First-principles data

1. free-standing (-111) slab of monoclinic (P21/c) Hf0.5Zr0.5O2 with 6 cation layers, Hf and Zr in alternate planes, bare, doped with 2 Gd for Hf and 1 O vacancy per 44 Å² cell, dopants in the second cation layer: r²SCAN on r²SCAN+rVV10 geometries (remark: the same calculation in r2SCAN+rVV10 missed its lab check; includes a move of the O vacancy to the surface) segregation energy relative to the film center (negative if favorable) -0.499 eV per Gd
2. free-standing (-111) slab of monoclinic (P21/c) HfO2 with 6 cation layers, bare slab, 2 Gd_Hf + 1 V_O per 44 Å² cell, Gd in the 2nd cation layer: one-shot HSE06 on r²SCAN+rVV10 orbitals and geometries (remark: the same calculation in r2SCAN+rVV10 missed its lab check) segregation energy relative to the film center (negative if favorable) -0.344 eV per Gd